First-principles data

- rhombohedral Li2Pb2S3(01-15) surface in R-3m: r2SCAN+rVV10 ionization potential (IP) 4.52 eV
- chalcopyrite ZnSnAs2 in I-42d, (110) surface: r²SCAN ionization potential (IP) 5.08 eV
- monoclinic Y2Ge2O7 (yttrium digermanate) in P21/m, (101) surface plane: r2SCAN+rVV10 ionization potential (IP) 7.09 eV
- ScAl3N4 in Cm, (010) surface: r²SCAN ionization potential (IP) 5.01 eV
- BaYF5 in C2/c, (010) surface: r²SCAN ionization potential (IP) 7.31 eV
- K2ZnSe2 in Ibam, (010) surface: r2SCAN+rVV10 ionization potential (IP) 3.99 eV
- La2O2(O2) in C2/m, (11-1) surface: r2SCAN+rVV10 ionization potential (IP) 5.06 eV
- cubic Tl3TaSe4 (thallium tantalum selenide) in I-43m, (110) surface plane: r2SCAN+rVV10 ionization potential (IP) 5.41 eV
- CaY2Ge4O12 in Cmme, (021) surface: r²SCAN ionization potential (IP) 6.42 eV
- Ag2BeSiO4 in I-4, (100) surface: r²SCAN ionization potential (IP) 5.78 eV
- orthorhombic ordered Ga0.5Al0.5As0.5P0.5(012) surface in I212121: r2SCAN+rVV10 ionization potential (IP) 5.60 eV
- rhombohedral Ba3Bi2Te2S4(0001) surface in R-3m: r2SCAN+rVV10 ionization potential (IP) 6.13 eV
- La2IrO6 in P212121, (010) surface: r²SCAN ionization potential (IP) 4.49 eV
- tetragonal PdV2O6(110) surface in P42/mnm: r2SCAN+U+rVV10 ionization potential (IP) 6.48 eV
- Ca5Ta4O15 in P-3c1, (0001) surface: r²SCAN ionization potential (IP) 5.66 eV
- rhombohedral RbPt2S3(0001) surface in R-3m: r²SCAN ionization potential (IP) 3.18 eV